First-principles data

## InGa3Te2Se2 (space group P3m1)
PBE+D3(BJ) results
lattice constant a: 3.995 Å
lattice parameter c: 16.36 Å
calculated density: 5.414 g/cm^3
mean distance to the closest neighbouring atom: 2.574 Å
shortest Ga–neighbor distance in the first coordination shell: 2.446 Å
d_max from Ga to its first coordination shell: 2.650 Å

## Y2ScGaN4 (yttrium scandium gallium nitride) (space group R-3m)
r²SCAN results
lattice constant a: 3.310 Å
lattice parameter c: 31.64 Å
calculated density: 5.783 g/cm^3
mean distance to the closest neighbouring atom: 2.292 Å
shortest Y–neighbor distance in the first coordination shell: 2.362 Å
d_max from Y to its first coordination shell: 2.395 Å